## pristine C54 TiSi2(001), surface Ti atom (bonded to 8 Si, and to Co of the adsorbate; level with the adsorbate-free surface's top heavy atom) beside reacted CoCp(CO)2 (split into C5H5Co (on Si and Ti), CO (on Ti) and CO (on Si and Ti)), coverage 0.64 per nm²
r²SCAN ΔSCF on r²SCAN+rVV10 geometries results
remark: its lab check passed, but had no case like this; the thin slab distorts; the surface is metastable, as it has a lower form; its calibration, in a metal, may not carry over; other products may be lower
binding energy Eb of the titanium 2p3/2 level with respect to the Fermi energy after calibration to one experimental line: 453.99 eV

## hydroxylated anatase TiO2(001) at a terminal OH coverage of 4.7 nm⁻², surface Ti atom (bonded to 5 O, and to N of the adsorbate; 1.4 Å below the adsorbate-free surface's top heavy atom) beside reacted Hf(NMe2)4 (turned into C8H25HfN4 (with H from the slab, on O and Ti)), coverage 0.78 per nm²
PBEsol ΔSCF on r²SCAN+rVV10 geometries results
remark: its lab check passed, but had no case like this; the real surface's full reconstruction is left out; its calibration, in a metal, may not carry over; other products may be lower; less sure, as electrons probably drifted into a level that the hole pulls down; less sure for a transition metal in a compound
Ti 2p3/2 XPS binding energy referred to the vacuum level of the surface before adsorption and calibrated to a single measured peak: 462.75 eV

## pristine TiN(100), surface Ti atom (bonded to 5 N, and to C of the adsorbate; level with the adsorbate-free surface's top heavy atom; one of 2 alike) beside intact adsorbed thiophene, coverage 0.86 per nm²
RPBE ΔSCF on r²SCAN+rVV10 geometries results
remark: its lab check passed, but had no case like this; its calibration, in a metal, may not carry over
binding energy Eb of the titanium 2p3/2 level with respect to the Fermi energy after calibration to one experimental line: 454.96 eV

## pristine Mo(110), Ti atom (in ClTi; bonded to Cl, and to 4 Mo of the surface) of the adsorbed product of the step TiCl2* → TiCl* + Cl* (earlier: TiCl4 dissociates at its bond to Cl, then the fragment gives Cl to the face), coverage 0.89 per nm²
RPBE ΔSCF on r²SCAN+rVV10 geometries results
remark: its lab check passed, but had no case like this; its calibration, in a metal, may not carry over; the product may have lower forms; less sure for a transition metal in a compound
binding energy Eb of the titanium 2p3/2 level with respect to the Fermi energy after calibration to one experimental line: 453.87 eV

## TiN(001)/m-HfO2(010)/TiN(001) stack with 3.7 extra O atoms per nm², Ti atom (bonded to 2 O at 1.91 to 2.51 Å and 5 N at 2.11 to 2.40 Å; bonded to the added O; 0.3 Å outside the electrode's outer plane) at interstitial O (2.0 Å into the monoclinic HfO2(010) from the electrode's outer plane) in a stack
PBEsol ΔSCF on r²SCAN geometries results
remark: atoms' shifts narrowly missed their lab check; one small model of the interface; includes a wider rearrangement of the stack
binding energy of the titanium 2p3/2 core level from the Fermi energy, calibrated using one experimental line: 456.52 eV
Ti 2p BE shift vs. the mean BE inside the defect-free electrode: 1.09 eV
titanium 2p chemical shift excluding final-state screening, referred to the average photoemission line inside the electrode when the defect is not present: 1.12 eV
final-state contribution to the Ti 2p core-level shift relative to the mean line inside the electrode without the defect: -0.03 eV

## orthorhombic Hf0.5Zr0.5O2 capacitor with TiN(111) electrodes and an excess of 5.6 oxygen atoms per nm², Ti atom (bonded to 3 N at 2.06 to 2.08 Å and 3 O at 2.12 to 2.33 Å; in the electrode's outer plane that the polarization points away from) in a stack
PBEsol ΔSCF on r²SCAN geometries results
remark: atoms' shifts narrowly missed their lab check; one small model of the interface; the oxide has a head-to-head domain wall
binding energy of the titanium 2p3/2 core level from the Fermi energy, calibrated using one experimental line: 455.58 eV
XPS binding-energy shift of Ti 2p referenced to the average line in the electrode's interior: -0.02 eV
initial-state component of the titanium 2p chemical shift from the mean peak position inside the electrode: 0.19 eV
Ti 2p final-state shift (screening part only) relative to the electrode-interior mean: -0.21 eV

## TiN(001)/amorphous Ta2O5/TiN(001) with an excess of 5.2 O atoms nm⁻², Ti atom (bonded to 6 N at 2.11 to 2.14 Å; 4.3 Å into the electrode from the electrode's outer plane) in a stack
r²SCAN ΔSCF results
remark: atoms' shifts narrowly missed their lab check; one small model of the interface
binding energy of the titanium 2p3/2 core level from the Fermi energy, calibrated using one experimental line: 455.04 eV
XPS binding-energy shift of Ti 2p referenced to the average line in the electrode's interior: -0.01 eV

## TiN(001)/m-ZrO2(010)/TiN(001) stack with 5.5 extra O atoms per nm², Ti atom (bonded to 2 O at 1.91 to 1.95 Å and 5 N at 2.07 to 2.59 Å; 0.4 Å outside the electrode's outer plane) in a stack
r²SCAN ΔSCF results
remark: atoms' shifts narrowly missed their lab check; one small model of the interface
binding energy of the titanium 2p3/2 core level from the Fermi energy, calibrated using one experimental line: 456.42 eV
XPS binding-energy shift of Ti 2p referenced to the average line in the electrode's interior: 1.38 eV

## uncovered (111) face of CoSi2 with a terminal silicon–cobalt–silicon trilayer, Ti atom (bonded to 4 N, and to Co of the surface) of intact adsorbed Ti(NMe2)4, coverage 0.91 per nm²
PBEsol ΔSCF on r²SCAN+rVV10 geometries results
remark: its lab check passed, but had no case like this; its calibration, in a metal, may not carry over; less sure for a transition metal in a compound
binding energy Eb of the titanium 2p3/2 level with respect to the Fermi energy after calibration to one experimental line: 455.18 eV

## Ti3AlC(001)/a-HfO2/Ti3AlC(001) MIM structure, Ti atom (bonded to 2 O at 2.02 to 2.54 Å, 1 C at 2.14 Å and 3 Al at 2.76 to 3.12 Å; in the electrode's outer plane) in a stack
LAK ΔSCF on r²SCAN geometries results
remark: atoms' shifts narrowly missed their lab check; one small model of the interface; the stack's own moments are left out
binding energy of the titanium 2p3/2 core level from the Fermi energy, calibrated using one experimental line: 454.85 eV
XPS binding-energy shift of Ti 2p referenced to the average line in the electrode's interior: 0.68 eV